{"compound": "Mg2 N3 P1", "space_group": "Cmc2₁", "method": "DFT (r2SCAN)", "remark": "without LO-TO splitting", "highest zone-center phonon [cm⁻¹]": 1003}
{"compound": "Ca3Y3AgS8", "space_group": "R-3m", "method": "DFT (r2SCAN)", "remark": "without LO-TO splitting", "highest zone-center phonon [cm⁻¹]": 302}